Computed values

formula, space group, method, magnetic moment [μ_B/atom]
Y6CN2, C2/m, r2SCAN+rVV10, 0.0
ZrTiTe3, Cmc21, r2SCAN+rVV10, 0.4
K2UW3O12, R-3m, r2SCAN+U, 0.1
CrPaGe2O8, I-4m2, r2SCAN+U, 0.0